Computed values

Si0.5Ge0.5(100) surface with OH on the Si atom and H on the Ge atom of every dimer, on alternating sides of the dimer row, etch step (*GeH)(*Si)2Si(OH) + HF(g) → (*GeH)(*Si)2SiF + H2O(g) (HF replacing OH), at the Si that starts bonded to O at 1.66, Si at 2.35, Si at 2.36 and Ge at 2.47 Å, whose 1.66 Å bond breaks, 1.22 nm² cell; HSE06-D3(BJ)//r2SCAN+rVV10 (remark: its k-points omit Γ, so the gap may be too wide; one random arrangement of the alloy); lowest unoccupied eigenvalue of the reacted slab, referenced to the vacuum level, with no gas-phase products present: -3.29 eV
H-covered Ge(111) with one adatom bound to each topmost Ge, etch step (*Ge)SiH2(OH) + HF(g) → *GeH + SiH2F(OH)(g) (HF breaking the last Si-Ge back bond), 1.25 nm² cell; r2SCAN+rVV10 (remark: its k-points omit Γ, so the gap may be too wide); lowest unoccupied eigenvalue of the reacted slab, referenced to the vacuum level, with no gas-phase products present: -3.20 eV